compound & space group & case & functional & result \\
\hline
Ti(CO$_{3}$)$_{2}$ & Pa-3 & - & r2SCAN meta-GGA & density 2.62 g cm⁻³; decomposition energy (negative if stable) 39 meV/atom; atomization energy per atom 6.09 eV atom⁻¹ \\
TaI$_{2}$Cl$_{2}$ & Immm & - & HSE06 hybrid DFT & calculated lowest direct bandgap 2.01 eV; calculated E$_{gap}$ with SO coupling 1.93 eV \\
Ir3Sn4 & Pnma & - & r2SCAN meta-GGA & cell volume per atom 19.7 Å³ per atom \\
Ce4Ni3Ga & Pmm2 & (001) surface, slab: large & r2SCAN meta-GGA & E$_{ads}$(O) from r2SCAN -2.36 eV \\
MgSb4Se7 & P-3m1 & - & r²SCAN+rVV10 & incompressibility 38 GPa \\
MnFe$_{2}$B$_{4}$ & Immm & - & r2SCAN meta-GGA & density 6.28 g cm⁻³; decomposition energy (negative if stable) 31 meV/atom; atomization energy per atom 5.61 eV atom⁻¹; electronic DOS g(E$_{F}$) 0.26 per eV per atom \\
BaMn$_{2}$V$_{2}$O$_{8}$ & I4$_{1}$/acd & - & r²SCAN+U & heat of formation -2.59 eV atom⁻¹ \\
Li$_{2}$Ba$_{5}$W$_{3}$O$_{15}$ & P6$_{3}$mc & - & r2SCAN meta-GGA & heat of formation -2.86 eV atom⁻¹ \\
Re$_{2}$FeGe & I-4m2 & (111) face & r2SCAN meta-GGA & surface energy 1.77 J m⁻² \\
La$_{4}$P$_{3}$S & Cmmm & - & r²SCAN+rVV10 & incompressibility 81 GPa \\
Ga$_{5}$As$_{3}$Te$_{3}$ & Pc & - & r²SCAN+rVV10 & heat of formation -0.40 eV atom⁻¹ \\
AgH7C5O2 & P21/c & (100) surface & the study of adsorption in HSE06+D4 (starting from r²SCAN+rVV10's structures) & ΔE$_{ads}$(CO) at the HSE06-D4 level -0.07 eV \\